First-principles data

Calculations on S_O in bixbyite In₂O₃ with HSE06 hybrid DFT (remark: shallow levels aren't counted) yield a minimum stable charge of 0 e.
With HSE06 hybrid DFT, we obtain for an As2 Ca1 In2(101̄1) slab (R3̄m) (In termination above As, from the bulk band edges) an EA of 3.17 eV.
With r2SCAN meta-GGA, we obtain for a Ge3 La1 Ru1(100) slab (I4mm) (Ge3 La1 Ru1 termination above Ge3 La1 Ru1) a surface energy of 1.17 J/m^2.
Calculations on the (011) surface of Y3Mg2RhIr2In (Amm2) (ending in Ir over Y) with r2SCAN meta-GGA yield a workfunction of 3.63 eV.